compound; space group; functional; net magnetic moment μ [μB per atom]
LiCuO2; P21/m; r2SCAN+U+rVV10; 0.00